First-principles data

We ran rev-vdW-DF2 on the overall reaction Rh(CH₂CHCH₂)₃ (g) + 18 H₂O (g) → Rh (s) + 9 CO₂ (g) + 51/2 H₂ (g) (remark: this method missed its lab check, putting depositions too far uphill) and found that its ΔE_elec of reaction is 7.41 eV, its free energy of reaction, ΔGr, at 200 °C and a partial pressure of 1 bar for each gas is -4.92 eV, its free energy of reaction, ΔGr, at 300 °C and a partial pressure of 1 bar for each gas is -6.55 eV and its free energy of reaction, ΔGr, at 400 °C and a partial pressure of 1 bar for each gas is -8.26 eV.

We ran DFT (r2SCAN) on diffusion of the Al self-interstitial along the Σ5 (310)[001] symmetric tilt grain boundary in L12 Al3Sc (remark: not checked against measurements) and found that its E_seg relative to the same defect in bulk Al₃Sc (negative = bound) is -2.32 eV.

When the boron–iron neutral-atom pair in isolation (lowest-energy state found, with respect to the isolated atoms) is calculated with scalar-relativistic PBE0 (remark: not checked against measurements), the V(r = 0.1 Å) is 9348.7 eV, the V(r = 0.125 Å) is 6532.8 eV, the V(r = 0.15 Å) is 4779.1 eV, the V(r = 0.2 Å) is 2757.1 eV, the V(r = 0.25 Å) is 1698.5 eV and the V(r = 0.3 Å) is 1105.9 eV.

When interstitial Cu atom at a coherent twin interface on the (111) plane of Ge (space group #227) (+1 charge state, referenced to its preferred site in the bulk) is calculated with r²SCAN (VASP) (remark: not checked against measurements), the E_site at d = 0.0 Å from the fault center (next to 6 Ge, min. of 2 distinct values) is -0.043 eV, the highest of 2 different relative site energies adjacent to 6 germanium atoms at a distance of 0.0 Å from the middle of the fault is 0.193 eV, the E_seg (1.6 Å from the fault midplane, coordinated by 6 Ge) is -0.072 eV, the E_seg (2.9 Å from the fault midplane, coordinated by 4 Ge) is 0.028 eV, the E_seg (3.3 Å from the fault midplane, coordinated by 6 Ge) is -0.033 eV and the E_seg (3.6 Å from the fault midplane, coordinated by 4 Ge) is 0.042 eV.